Simulation summary

Q: What does r²SCAN on r²SCAN+rVV10 geometries give for a free-standing (100) film of 6 cation layers cut from polar orthorhombic (Pca21) HfO2 (polar axis c, 1×2 cell, bare, doped with 1 Ce for Hf per 51 Å² cell, dopants in the outermost cation layer) (remark: the same calculation in r2SCAN+rVV10 missed its lab check; includes a lasting rearrangement of the host)?
A: The Ce segregation energy relative to the film centre, negative when favourable is -1.005 eV per Ce.